Q: What does r2SCAN give for an O atom (bonded to 2 In and 1 Ga at 1.89 to 2.22 Å) in a-InGaZnO4 (cooling rate 270 K/ps) (non-defective cell, melt-quench realization 6) (remark: such values missed their lab check; a learned potential made the glass; the sign means little, as η is near 1)?
A: The quadrupole coupling C_Q of ¹⁷O is 4.37 MHz and the field-gradient asymmetry η is 0.95.